First-principles data

| compound | space group | system | theory | remark | substitution energy [eV] |
|---|---|---|---|---|---|
| WMo2Cr | F-43m | Cu substituting for Cr, 1 in 8 | DFT (r2SCAN) | doubtful | 1.07 |
| RuPt | P4/nmm | Al substituting for Pt, 1 in 16 | MACE-MPA-0 (machine-learned potential) | - | -1.62 |
| chalcopyrite AgAlSe2 | I-42d | O substituting for Se, 1 in 16 | BEEF-vdW | doubtful: it includes the strain energy of another functional's geometry | -2.40 |
| YRb₂CsI₆ | R3 | Te substituting for I (site 1 of 2), 1 in every 18 substituted | PET-OMat-S (machine-learned potential) | - | 2.12 |
| silicon carbide | P3m1 | Br substituting for C (site 5 of 5), 1 in every 20 substituted | DFT-LDA | doubtful: it includes the strain energy of another functional's geometry | 4.93 |
| delta-molybdenum mononitride | P6₃mc | Ge substituting for Mo (site 1 of 2), 1 in every 16 substituted | DFT (PBEsol) | doubtful: a reported test of magnetic order or of stability may not show what is said of it | 4.14 |
| SnTaHf₂S₈ | P3m1 | La substituting for Hf (site 2 of 2), 1 in every 8 substituted | HSE06+D3(BJ) | - | 2.09 |
| Ta3Si5C8 | Pm | Al substituting for Si (site 4 of 5), 1 in 10 | DFT (PBEsol) | - | -0.45 |
| ditungsten trinitride | - | C substituting for N (3-fold site) in a sheet, 1 in every 21 substituted | DFT (PBEsol) | - | 2.45 |
| AlCuAu | Ama2 | Pd substituting for Au, 1 in every 12 substituted | DFT (PBEsol) | - | -0.65 |
| Sn₃TiS₈ | P-3m1 | Se substituting for S (site 3 of 4), 1 in every 24 substituted | HSE06+D3(BJ) | doubtful: it includes the strain energy of another functional's geometry | 0.32 |
| Y3VO6 | R-3 | Cl substituting for O (site 2 of 2), 1 in 24 | DFT (r2SCAN) | doubtful | 2.85 |
| Ni₄RuSi₁₀ | C2/m | Pt substituting for Ni (site 2 of 2), 1 in every 12 substituted | r²SCAN-L | doubtful: it includes the strain energy of another functional's geometry | -0.03 |
| Y3Sc2GaN6 | Cm | C substituting for N (next to 2 Ga, 3 Sc and 1 Y), 1 in 18 | hybrid DFT (HSE06) | - | 3.53 |
| Al₃Ru₂ | I4/mmm | Co substituting for Al (next to 6 Al and 8 Ru), 1 in every 15 substituted | r²SCAN+rVV10 | doubtful: it includes the strain energy of another functional's geometry | 1.98 |
| HgSbAs | P3m1 | Si substituting for Sb, 1 in 9 | DFT (r2SCAN) | - | 0.35 |